First-principles data

orthorhombic Cu3Au (#25), on the lattice of AuAg3
functional: SCAN+rVV10
calculated VBM–CBM gap: 0.0 eV
observed: unstrained Cu3Au (Fm-3m): band gap = 0 eV (a metal, no gap)

monoclinic BiNiIn2AgSb (#5), at 8 GPa
functional: DFT (LDA)
DOS near EF (about ±0.2 eV): 0.445 states/eV per atom